* adsorbed C atom on CO-precovered Mo(110), CO precoverage 7.1 × 10¹⁴ cm⁻², supercell area of 1.12 nm²: rev-vdW-DF2 (remark: the layer rearranges into a higher form than its reference, and a lower one may exist) shortest C–Mo bond length between adsorbate and surface 1.99 Å